- Rb₂Zn₅Sb₄ (001) surface in Cmcm: r²SCAN surface energy 0.31 J/m2
- Ti₃NbB₃O₁₃ (101̄1) surface in R3: r²SCAN surface energy 0.83 J/m2
- Na₂BaS₂ (0001) surface in P3̄m1: r²SCAN surface energy 0.29 J/m2
- Nb₅TcNi₂B₆ (101) surface in Cm, no spin: r²SCAN surface energy 3.26 J/m2
- Li₄NbO₄ (001) surface in I4/m: r²SCAN surface energy 0.60 J/m2
- CdIn₂TiO₆ (0001) surface in R3: r²SCAN (remark: may be polar) surface energy 1.38 J/m2
- Zn₄P₆N₁₂S (111) surface in I4̄3m: r²SCAN (remark: may be polar) surface energy 2.09 J/m2
- NaAlSi₆O(CN₂)₄N₆ (001) surface in P2₁: r²SCAN surface energy 1.26 J/m2
- NaLa₂BiSe₂ (0001) surface in P3̄m1: r²SCAN+rVV10 (remark: may be polar) surface energy 0.86 J/m2
- HgGe₅Si₂SbAs (112̄0) surface in P3m1: r²SCAN surface energy 0.94 J/m2
- Zn₂Ge₂AsP₃ (401̄) surface in C2: r²SCAN surface energy 0.88 J/m2
- Mo₈B₃ (211) surface in P4: r²SCAN surface energy 2.98 J/m2
- Ta₃Cu (111) surface in Pm3̄n: r²SCAN surface energy 2.33 J/m2
- PtCu₆ (112̄0) surface in R3̄m: r²SCAN surface energy 1.61 J/m2
- Ga2AlAs3 in Cmc21, (110) surface: r²SCAN surface energy 0.66 J/m2
- Hf2O in P-31m, (11-20) surface: GGA-PBEsol surface energy 2.02 J/m2
- Li₃Mn₄As₄ (001) surface in P4̄2m: r²SCAN surface energy 0.38 J/m2
- PbSn₃Te₄ (310) surface in Pm3̄m: r²SCAN+rVV10 surface energy 0.37 J/m2
- PbAs₂Po₄ (100) surface in C2/m: r²SCAN+rVV10 surface energy 0.34 J/m2
- TlBa₂NbO₆ (211) surface in I4/m: r²SCAN surface energy 1.04 J/m2
- CaAlTiN₃ (132) surface in Cmcm: r²SCAN surface energy 0.82 J/m2
- Mg₆Cd₂SeS₇ (201) surface in P4̄m2: r²SCAN (remark: may be polar) surface energy 0.65 J/m2
- BaSrAuP (111) surface in F4̄3m: r²SCAN+rVV10 (remark: may be polar) surface energy 0.85 J/m2
- BaI₂ (221) surface in Pa3̄: r²SCAN (remark: perhaps lowered by a distortion) surface energy 0.18 J/m2